Task: estimate the GGA-PBEsol result for Si_{N} (next to 2 Ga and 2 In) in In2GaN2As (C2, #5) (1 of 10 replaced).
Answer: DOS within ~0.4 eV of E_F 0.111 states/eV per atom

Task: estimate the GGA-PBE result for the (100) surface plane of t-ZrO2 (thickness t = 3.6 Å).
Answer: electron affinity 2.7 eV
In the lab, ZrO2 (phase not stated) shows an electron affinity of 2.5 eV.

Q: What does PBE+D3(BJ) give for S_{Ta}[0] in TaWS4 (P-3m1, #164) (vs. pure elements, 36 atoms/cell)?
A: The defect formation enthalpy ΔH_f is 5.3 eV.

Task: estimate the GGA-PBE result for Ta2VC3 (I4/mmm, #139).
Answer: DOS within ~0.2 eV of E_F 0.393 states/eV per atom

Task: estimate the GGA-PBE result for the (11-20) surface of NbSiC2 (P3m1) (4.8 Å film).
Answer: vacuum work function 4.2 eV

Task: estimate the GGA-PBEsol result for Cl_{S} in a sheet of MoS2 (12.5% Cl-doped) (remark: doubtful: the moment doesn't fit the electron count, so bands are partly filled on this k-mesh).
Answer: calculated max. energy gap near E_F 1.362 eV and calculated energy gap between occupied and unoccupied states 0.000 eV

Task: estimate the GGA-PBE result for the (001) surface plane of Hf2Au (I4/mmm, #139) (thickness t = 17.6 Å).
Answer: vacuum work function 4.0 eV

Task: estimate the PBE+D3(BJ) result for Al4As3P (P-43m).
Answer: formation enthalpy -0.4 eV per atom

Task: estimate the EAM (force field) result for the (100) surface plane of D023 ZrAl3 (I4/mmm, #139) (thickness t = 8.0 Å).
Answer: surface formation energy 1.0 J m⁻²

Task: estimate the MACE-MPA-0 (machine-learned potential) result for the (001) surface plane of LuTaO4 (P2/c, #13) (thickness t = 7.9 Å).
Answer: surface formation energy 1.3 J m⁻²

Task: estimate the GGA-PBE result for Ga_{P}[0] (site 3 of 5) in Ga6P5As (P3m1, #156) (vs. pure elements, 36 atoms/cell) (remark: doubtful: it includes the strain energy of another functional's geometry).
Answer: defect formation enthalpy ΔH_f 2.5 eV

Task: estimate the RPBE result for a sheet of Ta2NbVTeSe7.
Answer: DOS within ~0.4 eV of E_F 0.496 states/eV per atom, spin polarization around the Fermi energy 10.88 % and max. atomic spin moment m_s 1.453 μ_B